First-principles data

When the La vacancy (V_La) in triclinic Mo4La3O16F [#2] (Wyck. 2i, x/a = 0.11, y/b = 0.16, z/c = 0.24) is calculated with r²SCAN with HSE06 band edges, the (2+/1+) charge transition level above the VBM is 1.16 eV, the (2+/1+) charge transition level below the CBM is 3.93 eV, the (1+/3−) charge transition level above the VBM is 2.02 eV and the (1+/3−) charge transition level below the CBM is 3.07 eV.
When interstitial Bi in Bi6ZnO7(PO4)2 [C2] is calculated with DD-RSH-CAM (remark: further charges may be stable), the (3+/2+) charge transition level above the VBM is 3.04 eV, the (3+/2+) charge transition level below the CBM is 1.94 eV, the (2+/1+) charge transition level above the VBM is 3.66 eV and the (2+/1+) charge transition level below the CBM is 1.32 eV.
When the Cd vacancy (V_Cd) in trigonal ordered Cd0.2Zn0.8S [#156] (Wyckoff position 1a (0, 0, 0.21)) is calculated with r²SCAN with HSE06 band edges (remark: further charges may be stable), the (2+/0) charge transition level above the VBM is 0.13 eV, the (2+/0) charge transition level below the CBM is 2.44 eV, the (1−/2−) charge transition level above the VBM is 1.13 eV and the (1−/2−) charge transition level below the CBM is 1.43 eV.
When a complex of a substitutional Te atom and a substitutional Pt atom (Te_Si–Pt_Si) in diamond cubic silicon [#227] is calculated with DFT-HSE06 (remark: at or just beyond a band edge in HSE06), the (0/1−) charge transition level above the VBM is 1.17 eV and the (0/1−) charge transition level below the CBM is -0.02 eV.
When Mo at the As position (Mo_As) in monoclinic Zn3(AsO4)2 (zinc arsenate) [#14] is calculated with DFT-HSE06, the (1+/0) charge transition level above the VBM is 3.66 eV, the (1+/0) charge transition level below the CBM is 0.72 eV, the (0/1−) charge transition level above the VBM is 3.94 eV and the (0/1−) charge transition level below the CBM is 0.44 eV.
We ran DFT-HSE06 on Se at the N position (Se_N) in beta-silicon nitride (on the 2c lattice site with fractional coordinates 1/3, 2/3, 0.25) and found that its (1+/1−) charge transition level above the VBM is 3.76 eV and its (1+/1−) charge transition level below the CBM is 2.01 eV.
We ran DFT-r2SCAN on F on O's site next to N on O's site in cubic Sc2O3 [Ia-3] (remark: the host may rearrange around F_O–N_O(+5)) and found that its (5+/3+) charge transition level above the VBM is 0.16 eV.
When a complex of Ga at the Si position and Al at the Si position (Ga_Si–Al_Si) in low quartz (silica) is calculated with PBE0, the (0/1−) charge transition level above the VBM is 1.58 eV and the (1−/2−) charge transition level above the VBM is 3.79 eV.
We ran DFT-r2SCAN on a complex of Hf at the Zr position and Cl at the O position (Hf_Zr–Cl_O) in monoclinic zirconia (remark: Cl_O–Hf_Zr(+3) has rearranged away from the named sites; the host may rearrange around Cl_O–Hf_Zr(+3)) and found that its (3+/1+) charge transition level above the VBM is -0.18 eV.
When a Si-on-Ge antisite defect (Si_Ge) in hexagonal BaGeSi3O9 [#188] is calculated with DD-RSH-CAM, the (1+/0) charge transition level above the VBM is 1.75 eV and the (1+/0) charge transition level below the CBM is 6.69 eV.
We ran DFT-HSE06 on B on Si's site next to Ti on Hf's site in HfSiO4 [I41/amd] (remark: the host may rearrange around B_Si–Ti_Hf(+1)) and found that its (1+/0) charge transition level above the VBM is 0.74 eV and its (1+/0) charge transition level below the CBM is 6.50 eV.
When the F self-interstitial (F_i) in orthorhombic AlBa3F9 [#62] is calculated with r²SCAN with HSE06 band edges, the (1+/0) charge transition level above the VBM is 0.80 eV, the (1+/0) charge transition level below the CBM is 8.15 eV, the (0/1−) charge transition level above the VBM is 2.23 eV and the (0/1−) charge transition level below the CBM is 6.72 eV.